Computed values

HSE06 predicts that Ir on the Ga site in GaN (gallium nitride) (charge +1, spin 1/2, about Cs symmetry, nucleus: Ga with 4 N at 1.93 to 1.94 Å, 3.26 Å from the atom with the most spin, mean of 2 alike) has a quadrupole coupling eQVzz/h of ⁶⁹Ga of 9.16 MHz, a field-gradient asymmetry η of 0.51, a net spin on the atom (in its Voronoi cell) of 0.013 electrons, a net s spin on the atom (in its PAW sphere) of 0.002 electrons, a net p spin on the atom (in its PAW sphere) of 0.003 electrons and a net d spin on the atom (in its PAW sphere) of 0.006 electrons.